First-principles data

At the PET-MAD-S 1.6 (machine-learned potential) level, TaWMoP3 (space group Cm) (remark: without LO-TO splitting) shows a maximum zone-center phonon frequency (no LO-TO splitting) of 396 cm⁻¹.
At the WC level, AlB4N5 (space group R3m, No. 160) shows a calculated energy band gap of 2.8 eV.